Computed values

We ran r²SCAN on Mo at the (21-31) twin boundary in hcp Ru (substituting for Ru 2.4 Å from the boundary plane, one solute atom per 0.93 nm²) (remark: this method missed its lab check) and found that its energy of the segregated solute minus that of the solute on a substitutional site in bulk Ru is -0.16 eV.